| formula | system | functional | remark | trap energy ET − Ev in GaN band-edge reference, vertical transition +2 → +1 [eV] | Franck-Condon shift in the final state of the +2 → +1 charge transition [eV] | trap energy ET − Ev in GaN band-edge reference, vertical transition +1 → +2 [eV] | Franck-Condon shift in the final state of the +1 → +2 charge transition [eV] | ΔQ between the relaxed geometries of charge states +2 and +1 [amu^½ Å] |
|---|---|---|---|---|---|---|---|---|
| a Ga vacancy near the interface of HfO2 on GaN(0001) | 0.9 Å into the GaN from interface 1, the Ga face, (0001), of GaN against HfO2, at a site bonded to 3 N + 1 O | DFT-HSE06 | one site in one model; the defect moves or rebonds away from this site; includes a wider rearrangement of the stack; not converged with the cell's size; this method missed its lab check; includes rebonding | 3.82 | 1.94 | 0.67 | 1.20 | 28.4 |